DFT results

- tetragonal TaV5W2 (I4/mmm, no. 139): HISS DOS within ~0.2 eV of E_F 1.030 states/eV per atom
- La2Ag3Si (Pmm2), on the lattice of La2Pt3Si: N12 DOS within ~0.2 eV of E_F 0.755 states/eV per atom
- TaAlB4 (P6/mmm): r2SCAN DOS within ~0.2 eV of E_F 0.120 states/eV per atom
- tetragonal AgBaGa3 (I4mm, no. 107): BLYP DOS within ~0.2 eV of E_F 0.476 states/eV per atom
- monoclinic Al2MoW (Pm, no. 6): rSCAN DOS within ~0.2 eV of E_F 0.475 states/eV per atom
- orthorhombic Al2As2P3Sb3 (Imm2, no. 44): MS2 DOS within ~0.2 eV of E_F 0.279 states/eV per atom
- cubic AgPtZn2 (Fm-3m, no. 225): PBEsol DOS within ~0.2 eV of E_F 0.299 states/eV per atom, avg. Fermi velocity v_F 11.14 10⁵ m/s, Voigt–Reuss–Hill shear modulus 30.12 GPa, E_VRH 84.90 GPa, elastic stiffness constant C11 162.3 GPa, elastic stiffness constant C12 153.2 GPa
- MgAlB4 (Immm): PBEsol DOS within ~0.2 eV of E_F 0.133 states/eV per atom, orientationally averaged unscreened plasma frequency 6.875 eV, (ρλ)_avg over directions 12.51 10⁻¹⁶ Ω m²
- tetragonal HfTiZr2 (P4/mmm, no. 123), cell parameters taken from ScHfZr2: HSE06 DOS within ~0.2 eV of E_F 1.254 states/eV per atom, avg. Fermi velocity v_F 3.924 10⁵ m/s
- LuMn2Si2 (I4/mmm): LDA+U DOS within ~0.2 eV of E_F 0.536 states/eV per atom, degree of spin polarisation around E_F 14.18 %, highest spin moment of any atom 1.577 Bohr magnetons
- W2RhC (P63/mmc): r2SCAN DOS within ~0.2 eV of E_F 0.566 states/eV per atom
- cubic NiPd2Sn (Fm-3m, no. 225), cell parameters taken from Pd2AgSn: v2-sregTM DOS within ~0.2 eV of E_F 0.692 states/eV per atom, avg. Fermi velocity v_F 5.151 10⁵ m/s, highest spin moment of any atom 0.010 Bohr magnetons
- hexagonal Al3Cu2Sr (P6/mmm, no. 191): BEEF-vdW DOS within ~0.2 eV of E_F 0.313 states/eV per atom
- BaRhAg2 (R3m): HSE12s+SOC DOS within ~0.2 eV of E_F 0.391 states/eV per atom, avg. Fermi velocity v_F 6.905 10⁵ m/s
- Eu2O2Se (P-3m1), -1% uniaxial strain along [11-20]: SCAN+rVV10 DOS within ~0.2 eV of E_F 0.889 states/eV per atom, degree of spin polarisation around E_F 95.90 %, highest spin moment of any atom 6.125 Bohr magnetons
- orthorhombic C5Si3Zr2 (Imm2, no. 44): r2SCAN DOS within ~0.2 eV of E_F 0.112 states/eV per atom, Voigt–Reuss–Hill shear modulus 86.24 GPa, E_VRH 216.5 GPa, Poisson's ratio (Hill) 0.255, v_L (polycrystal) 7.520 km/s, v_t (polycrystal) 4.312 km/s
- orthorhombic As3GaP2Sb4 (Imm2, no. 44): PBEsol DOS within ~0.2 eV of E_F 0.329 states/eV per atom
- CaAgZnSi2 (I-4m2), +3% biaxial strain in the (001) plane: LDA DOS within ~0.2 eV of E_F 0.226 states/eV per atom, average in-plane normal stress (+ tensile, − compressive) 4.278 GPa
- hexagonal CuNi2Ru (P-6m2, no. 187), [1-100] axis strained uniaxially by -2.25%: HISS DOS within ~0.2 eV of E_F 0.576 states/eV per atom, avg. Fermi velocity v_F 5.430 10⁵ m/s
- SrPdNi (Imma): vdW-DF3-opt1 DOS within ~0.2 eV of E_F 0.669 states/eV per atom
- rhombohedral Al3La2Pt (R-3m, no. 166), under 0.5 GPa: r2SCAN DOS within ~0.2 eV of E_F 0.494 states/eV per atom
- trigonal C4SiTiV2 (P3m1, no. 156), [0001] axis strained uniaxially by +0.75%: HSE06 DOS within ~0.2 eV of E_F 0.278 states/eV per atom, strain energy 0.544 meV per atom, axial stress under uniaxial loading (tensile positive) 2.045 GPa
- CaNi3ZnAl (P2/m): LDA DOS within ~0.2 eV of E_F 0.546 states/eV per atom
- cubic Ga2IrRu (Fm-3m, no. 225): optB88-vdW DOS within ~0.2 eV of E_F 0.295 states/eV per atom, avg. Fermi velocity v_F 7.854 10⁵ m/s